DFT results

With DFT-LDA, we obtain for monoclinic RbCdSbBr2Cl4 [C2] (remark: doubtful: it includes the strain energy of another functional's geometry) an excess enthalpy over a mechanical mixture of P312 RbCdSbCl6 and P312 RbCdSbBr6 of -1.910 meV atom⁻¹.